{"formula": "tetragonal CaZrPd₂", "sg": "P4/mmm", "xc": "r2SCAN meta-GGA", "formation energy [eV atom⁻¹]": -0.7}
{"formula": "orthorhombic Cs₂TlAgBr₄", "sg": "Cmcm", "xc": "r2SCAN+rVV10", "formation energy [eV atom⁻¹]": -1.3}
{"formula": "tetragonal La₃Pd₁₂Al", "sg": "P4/mmm", "xc": "r2SCAN meta-GGA", "formation energy [eV atom⁻¹]": -0.8}
{"formula": "tetragonal ZrCuSi", "sg": "I4/mmm", "xc": "r2SCAN meta-GGA", "formation energy [eV atom⁻¹]": -0.7}
{"formula": "tetragonal La₂ScInO", "sg": "P4/mmm", "xc": "r2SCAN meta-GGA", "formation energy [eV atom⁻¹]": -1.5}
{"formula": "LaCoP", "sg": "I41md", "xc": "r2SCAN meta-GGA", "formation energy [eV atom⁻¹]": -1.0}
{"formula": "Sc2Co3Zn", "sg": "R-3m", "xc": "r2SCAN meta-GGA", "formation energy [eV atom⁻¹]": -0.3}
{"formula": "YSc2Au", "sg": "Cmcm", "xc": "r2SCAN meta-GGA", "formation energy [eV atom⁻¹]": -0.5}
{"formula": "Ni9RuAl2", "sg": "P4/mmm", "xc": "r2SCAN meta-GGA", "formation energy [eV atom⁻¹]": -0.2}
{"formula": "tetragonal La₂FeGa₁₀", "sg": "I4/mmm", "xc": "r2SCAN meta-GGA", "formation energy [eV atom⁻¹]": -0.5}
{"formula": "KIn2Sn2Br7", "sg": "Imm2", "xc": "r2SCAN+rVV10", "formation energy [eV atom⁻¹]": -0.9}
{"formula": "tetragonal La₅AlTe₄", "sg": "I4/m", "xc": "r2SCAN+rVV10", "formation energy [eV atom⁻¹]": -1.6}
{"formula": "BaAgIn5", "sg": "P4/mmm", "xc": "r2SCAN meta-GGA", "formation energy [eV atom⁻¹]": -0.2}
{"formula": "RbK3Np2Te6", "sg": "C2/m", "xc": "r2SCAN+rVV10", "formation energy [eV atom⁻¹]": -1.2}
{"formula": "monoclinic C₁₄H₁₁O₄Rb", "sg": "C2/c", "xc": "r2SCAN+rVV10", "formation energy [eV atom⁻¹]": -0.4}
{"formula": "tetragonal ZrRh₄Zn₂Si", "sg": "P4/mmm", "xc": "r2SCAN meta-GGA", "formation energy [eV atom⁻¹]": -0.8}
{"formula": "tetragonal Ba₂ScMoO₆", "sg": "P4₂/mnm", "xc": "r2SCAN+U", "formation energy [eV atom⁻¹]": -3.1}
{"formula": "rhombohedral Na₄LaNp₃Se₈", "sg": "R3̄m", "xc": "r2SCAN+rVV10", "formation energy [eV atom⁻¹]": -1.8}
{"formula": "rhombohedral KNa₂TlF₆", "sg": "R3", "xc": "r2SCAN meta-GGA", "formation energy [eV atom⁻¹]": -2.6}
{"formula": "Ce2Si2IBr", "sg": "P3m1", "xc": "r2SCAN+rVV10", "formation energy [eV atom⁻¹]": -1.3}
{"formula": "monoclinic La₈Cu₇O₁₉", "sg": "C2/c", "xc": "r2SCAN+U", "formation energy [eV atom⁻¹]": -2.5}
{"formula": "La2Au4AlGe3", "sg": "P-4m2", "xc": "r2SCAN meta-GGA", "formation energy [eV atom⁻¹]": -0.7}
{"formula": "rhombohedral CaY₂SnO₆", "sg": "R3̄", "xc": "r2SCAN meta-GGA", "formation energy [eV atom⁻¹]": -3.1}
{"formula": "monoclinic TlPtH₂Cl₈", "sg": "C2/m", "xc": "r2SCAN+rVV10", "formation energy [eV atom⁻¹]": -0.7}